| Compound | Symmetry | Theory | Formation energy from the elements [eV per atom] |
|---|---|---|---|
| sodium manganese telluride (NaMnTe₂) | P312 | r2SCAN | -0.7 |
| KB₅O₆(OH)₄ | Aea2 | r2SCAN+rVV10 | -2.1 |
| YPd2O4 | I41/a | PBE | -1.6 |
| NbVF6 | R-3 | r2SCAN+U+rVV10 | -3.2 |
| ThFe₂Zn₂ intermetallic | I4/mmm | r2SCAN | 0.0 |
| Ba2NiIrO6 | C2/m | PBE | -1.6 |
| bismuth palladium oxide (BiPd₃O₆) | Cmmm | r2SCAN+rVV10 | -0.8 |
| YFe₇Al₅ intermetallic | Imm2 | r2SCAN | -0.3 |